First-principles data

formula	case	functional	remark	transition level above valence band of amorphous In2O3 (+2/+1) [eV]
S-decorated O vacancy near the interface of amorphous HfO2 on amorphous In2O3	6.5 Å into the amorphous In2O3 from interface 1	HSE06	one site in one model; one charge is only metastable; the glass itself may hold the carrier; this method missed its lab check	2.10